Calculated properties

Within SevenNet-l3i5 (machine-learned potential), a gallium atom occupying a lead lattice site in pyrite-type PbO$_{2}$ (space group Pa$\bar{3}$, No. 205) (substituted fraction x = 1/8) is found to have a substitution energy E$_{sub}$ of -0.54 eV.

A zinc atom occupying an aluminum lattice site in monoclinic In$_{3}$GaAl$_{2}$Sb$_{6}$ (space group P2, No. 3) (substituted fraction x = 1/4) was studied in PBEsol, where its substitution energy E$_{sub}$ equals 0.41 eV.

Within r²SCAN+rVV10, a lead atom occupying a germanium lattice site in orthorhombic GeF$_{2}$ (space group P2$_{1}$2$_{1}$2$_{1}$, No. 19) (substituted fraction x = 1/8) is found to have a substitution energy E$_{sub}$ of -1.42 eV.

An indium atom occupying a germanium lattice site in monoclinic KGeCl$_{3}$ (space group P2$_{1}$/m, No. 11) (substituted fraction x = 1/6) was studied in MACE-MPA-0 (machine-learned potential), where its substitution energy E$_{sub}$ equals 0.11 eV.

Within r²SCAN+SOC, a potassium atom occupying a cesium lattice site in tetragonal Cs$_{2}$SbOF$_{5}$ (space group I4mm, No. 107) (substituted fraction x = 1/8) is found to have a substitution energy E$_{sub}$ of 0.28 eV.

Within vdW-DF3-opt1, an iodine atom occupying a tellurium lattice site (3-fold site) in triclinic Cs$_{2}$BaCd$_{2}$Te$_{4}$ (space group P$\bar{1}$, No. 2) (substituted fraction x = 1/12) (remark: doubtful: it includes the strain energy of another functional's geometry) is found to have a substitution energy E$_{sub}$ of 0.11 eV.

A gold atom occupying a mercury lattice site in orthorhombic TlHgAsS$_{3}$ (space group Cmce, No. 64) (substituted fraction x = 1/4) was studied in SevenNet-0 (machine-learned potential), where its substitution energy E$_{sub}$ equals 0.24 eV.

Within r²SCAN, Be substituting for Au in A15 Ta3Au (space group Pm-3n) (1 in 8) is found to have a substitution energy E$_{sub}$ of 0.11 eV.

A chromium atom occupying a vanadium lattice site in tetragonal V$_{2}$MoSi (space group P4$_{2}$/mmc, No. 131) (substituted fraction x = 1/16) was studied in SOGGA (remark: doubtful: it includes the strain energy of another functional's geometry), where its substitution energy E$_{sub}$ equals 0.21 eV.

Within PBEsol, a molybdenum atom occupying a tantalum lattice site in WC-type TaN (substituted fraction x = 1/18) is found to have a substitution energy E$_{sub}$ of 1.49 eV.

A sulfur atom occupying a tellurium lattice site in hexagonal Sc$_{2}$TeSe (space group P6$_{3}$/mmc, No. 194) (substituted fraction x = 1/8) was studied in LDA (remark: doubtful: it includes the strain energy of another functional's geometry), where its substitution energy E$_{sub}$ equals -1.10 eV.

I substituting for Te (site 2 of 3) in Hg3Zn2Te5 (space group F222) (1 in 15) was studied in HSE06 (remark: doubtful: it includes the strain energy of another functional's geometry), where its substitution energy E$_{sub}$ equals 0.78 eV.

Within rev-vdW-DF2, Mg substituting for Li in LiZrPdAl (space group F-43m) (1 in 8) is found to have a substitution energy E$_{sub}$ of 1.05 eV.

An antimony atom occupying an arsenic lattice site in orthorhombic In$_{3}$AsSSe$_{2}$ (space group Pmn2$_{1}$, No. 31) (substituted fraction x = 1/4) was studied in SCAN+rVV10 (remark: doubtful: it includes the strain energy of another functional's geometry), where its substitution energy E$_{sub}$ equals 0.60 eV.

Within r²SCAN, Sc substituting for Zr in ZrRuNiIn (space group F-43m) (1 in 8) is found to have a substitution energy E$_{sub}$ of -0.12 eV.

Within PBEsol, a phosphorus atom occupying a selenium lattice site in rhombohedral SrLaAsSe (space group R3m, No. 160) (substituted fraction x = 1/7) is found to have a substitution energy E$_{sub}$ of 2.36 eV.

Within r²SCAN, a palladium atom occupying a ruthenium lattice site in tetragonal V$_{5}$RuGe$_{2}$ (space group P$\bar{4}$m2, No. 115) (substituted fraction x = 1/4) is found to have a substitution energy E$_{sub}$ of 1.07 eV.

A copper atom occupying a nickel lattice site in tetragonal MgTiNi$_{2}$Sb$_{2}$ (space group I$\bar{4}$2d, No. 122) (substituted fraction x = 1/8) was studied in BEEF-vdW (remark: doubtful: it includes the strain energy of another functional's geometry), where its substitution energy E$_{sub}$ equals 1.32 eV.

Within rVV10, a titanium atom occupying an antimony lattice site in rhombohedral SnSb$_{2}$Te$_{4}$ (space group R$\bar{3}$m, No. 166) (substituted fraction x = 1/8) is found to have a substitution energy E$_{sub}$ of -0.80 eV.

Within PET-MAD-S 1.6 (machine-learned potential), a cadmium atom occupying an aluminum lattice site in orthorhombic GaAlPAs (space group Pmm2, No. 25) (substituted fraction x = 1/8) is found to have a substitution energy E$_{sub}$ of 1.45 eV.

Sn substituting for Ga (site 3 of 3) in InGa4Al3P8 (space group Pm) (1 in 8) was studied in r²SCAN+rVV10 (remark: doubtful), where its substitution energy E$_{sub}$ equals 1.88 eV.

Within r²SCAN, I substituting for Te in Sc4CuTe (space group P21/m) (1 in 4) is found to have a substitution energy E$_{sub}$ of 1.31 eV.

Within PBEsol, a cadmium atom occupying a calcium lattice site in cubic CaGa$_{2}$O$_{4}$ (space group Fd$\bar{3}$m, No. 227) (substituted fraction x = 1/4) is found to have a substitution energy E$_{sub}$ of 3.53 eV.

Within PBEsol, a cadmium atom occupying a bismuth lattice site in tetragonal BaPd$_{4}$Bi$_{2}$ (space group P4$_{2}$/mnm, No. 136) (substituted fraction x = 1/8) is found to have a substitution energy E$_{sub}$ of 0.27 eV.

Within MS-B86bl, a bismuth atom occupying a selenium lattice site (next to 4 Zn) in trigonal HgZn$_{3}$Se$_{2}$Te$_{2}$ (space group P3m1, No. 156) (substituted fraction x = 1/8) (remark: doubtful: it includes the strain energy of another functional's geometry) is found to have a substitution energy E$_{sub}$ of 2.11 eV.

Within r²SCAN, an aluminum atom occupying a silicon lattice site in orthorhombic Ba$_{2}$PtSi (space group Amm2, No. 38) (substituted fraction x = 1/8) is found to have a substitution energy E$_{sub}$ of 0.66 eV.

Within r²SCAN, a hafnium atom occupying a scandium lattice site (14-fold site) in orthorhombic Sc$_{3}$GeN (space group Cmcm, No. 63) (substituted fraction x = 1/18) is found to have a substitution energy E$_{sub}$ of 0.08 eV.

A zirconium atom occupying a hafnium lattice site in tetragonal HfTi$_{4}$N$_{5}$ (space group I4/mmm, No. 139) (substituted fraction x = 1/5) was studied in r²SCAN, where its substitution energy E$_{sub}$ equals 0.14 eV.

Within r²SCAN, a bismuth atom occupying a selenium lattice site (site 7 of 7) in rhombohedral Mg$_{3}$Zn$_{4}$Se$_{7}$ (space group R3m, No. 160) (substituted fraction x = 1/21) is found to have a substitution energy E$_{sub}$ of 4.09 eV.

A potassium atom occupying a barium lattice site (12-fold site) in orthorhombic Ba$_{2}$Ta$_{2}$O$_{7}$ (space group Cmcm, No. 63) (substituted fraction x = 1/8) was studied in HSE06 (remark: doubtful: it includes the strain energy of another functional's geometry), where its substitution energy E$_{sub}$ equals 5.50 eV.

A bismuth atom occupying a phosphorus lattice site in monoclinic Ru$_{2}$As$_{3}$P (space group Pm, No. 6) (substituted fraction x = 1/4) was studied in HSE06, where its substitution energy E$_{sub}$ equals 1.88 eV.

A germanium atom occupying an indium lattice site (next to 1 N) in monoclinic In$_{3}$AlN$_{2}$As$_{2}$ (space group Cm, No. 8) (substituted fraction x = 1/12) was studied in PBEsol, where its substitution energy E$_{sub}$ equals -0.34 eV.